DFT results

compound; symmetry; theory; remark; calculated band gap [eV]
HfRe2N6; C2/m; DFT-HSE06; -; 1.31
TbLu3Br6; P2/m; DFT-HSE06; 4f levels left out; 1.10